Calculated properties

the transition state of the gas-phase ligand exchange SiBr4 + BCl3 → SiBr3Cl + BBrCl2, singlet path | ωB97X-D3(BJ) | Si···Br separation in the bond undergoing cleavage 2.49 Å | order of the breaking silicon-bromine bond from Mayer analysis 0.69 | B···Cl separation in the bond undergoing cleavage 1.95 Å | order of the breaking boron-chlorine bond from Mayer analysis 0.82 | forming Si–Cl bond length 2.32 Å | Mayer bond order of the forming Si-Cl bond 0.69